DFT results

* tetragonal (P4mm) BaTiO3(001) sandwiched between short-circuited Al(001) electrodes, 16 cation planes thick, ending in TiO2 below and BaO above, fcc Al strained to fit the film, abrupt single-domain model, polarized away from the top interface, planes counted from the interface that the polarization points away from: r2SCAN+rVV10 (remark: not checked against measurements; an electrode reconstructed) mean cation Bader charge in cation plane 13 1.55 e, mean cation Bader charge in cation plane 14 2.24 e, mean cation Bader charge in cation plane 15 1.56 e, mean cation Bader charge in cation plane 16 1.95 e